First-principles data

According to PBEsol on HSE06 geometries, a zinc vacancy defect next to silicon incorporated on the zinc sublattice in ZnO (charge +1, spin 1/2, about C1 symmetry, nucleus: Zn with 4 O at 1.94 to 2.00 Å, 2.0 Å from the atom with the most spin, the lower in isotropic coupling's size of 2 such) has a CQ(⁶⁷Zn) of 13.0 MHz and a Voronoi spin population of the atom of 0.013 electrons. According to PBEsol on HSE06 geometries, a gallium vacancy defect next to silicon incorporated on the gallium sublattice in monoclinic InGaZnO₄ (space group P2/m, monoclinic) (Ga and Zn ordered in rows, charge -1, spin 1/2, about C1 symmetry, nucleus: Zn with 4 O at 1.97 to 2.00 Å, 2.0 Å from the atom with the most spin) (remark: this charge is never the stable one) has a CQ(⁶⁷Zn) of 8.36 MHz and a Voronoi spin population of the atom of 0.018 electrons.